DFT results

DFT (r2SCAN) gives CaCuGeO4·H2O in P21/c (at 300 K) a median MFP of heat-carrying phonons of 36 nm, a median v_g (heat carriers) of 3.0 km/s and a median phonon scattering time for heat-carrying modes of 11 ps.

DFT (r2SCAN) gives Cu₂F₅ in No. 15 a mean vibrational wavenumber of the Cu sublattice of 244 cm⁻¹ and a mean vibrational wavenumber of the F sublattice of 298 cm⁻¹.